Formula & System & Theory & Remark & Effective U for charge state -2 [eV] & Effective U for charge state -3 [eV] \\
\hline
a Si vacancy near the interface of SiO2 on 4H-SiC(1-100) & 3.8 Å into the 4H-SiC from interface 2, at a site bonded to 4 C & HSE & one site in one model; this method missed its lab check & 0.46 & 0.46 \\